Calculated properties

We ran r²SCAN on Cu2ZnGeSe2S2 (010) in No. 42 (terminated by ZnGeS2 over Cu2Se2) and found that its work function φ is 5.5 eV.
When the (021) surface of ZnPdPt2O6 in Cmmm (ending in 2 O over O) is calculated with r²SCAN, the surface formation energy is 1.4 J m⁻².
When Te on the Al site in AgAl3As2Te2 in No. 115 (Wyckoff position 2f (0.5, 0.5, 0.28), growth conditions most favorable for the defect) is calculated with r2SCAN+rVV10 with HSE06 band edges, the defect formation energy with E_F halfway between the VBM and CBM is 1.76 eV.
We ran r2SCAN with HSE06 band edges on S incorporated on the N sublattice in Ca5Si2N6 in No. 12 (4i site at (0.36, 0, 0.07), under the growth conditions most favorable for the defect) and found that its formation energy E_f of the defect with charge +1 for a Fermi level at the top of the valence band is 0.14 eV, its formation energy E_f of the defect with charge 0 for a Fermi level at the top of the valence band is 2.93 eV and its formation energy E_f of the defect with charge -1 for a Fermi level at the top of the valence band is 5.01 eV.
We ran r2SCAN with HSE06 band edges on V2WO8 in No. 8 and found that its p-type limit of E_F − E_V is 2.17 eV and its n-type doping limit below the CBM is 0.12 eV.
When a random alloy of Cu0.75Ag0.25GaSe2 in I-42d is calculated with HSE, the theoretical E_g^SOC is 1.28 eV and the theoretical bowing parameter b of the energy gap is 0.28 eV.
We ran r2SCAN+rVV10 on the (100) surface of Zr2Te in C2/m (ending in Te over Zr) and found that its scalar surface stress ½ Tr f (positive if tensile) is 0.2 N/m.
We ran HSE on Ba3TeS2 (10-10) in No. 164 (terminated by Ba (out of BaS) over S (out of BaS) and BaTe, from the bulk band edges) and found that its ionization potential (IP) is 2.7 eV.
When the (010) surface of Li2ZnSiO4 in P21/c (ending in LiZnO2 over SiO, from the bulk band edges) is calculated with HSE, the CBM depth below vacuum is 1.8 eV.
We ran r2SCAN with HSE06 band edges on the N vacancy in beta-silicon nitride (Wyckoff position 2c at (1/3, 2/3, 0.25)) (remark: further charges may be stable) and found that its unpaired-electron count n_unp at a net charge of +1 is 0.00, its unpaired-electron count n_unp at a net charge of 0 is 1, its unpaired-electron count n_unp at a net charge of -1 is 0.00, its unpaired-electron count n_unp at a net charge of -2 is 1 and its unpaired-electron count n_unp at a net charge of -3 is 0.00.
We ran r2SCAN with HSE06 band edges on interstitial W in 4H-silicon carbide and found that its (1+/0) CTL above the VBM is 2.04 eV and its (1+/0) CTL below the CBM is 1.11 eV.
When a F–F defect pair (F_i–F_i) in CaF2 (calcium fluoride) in No. 225 is calculated with HSE, the net spin moment at charge 0 is 2 Bohr magnetons, the net spin moment at charge -1 is 1 Bohr magnetons and the net spin moment at charge -2 is 0 Bohr magnetons.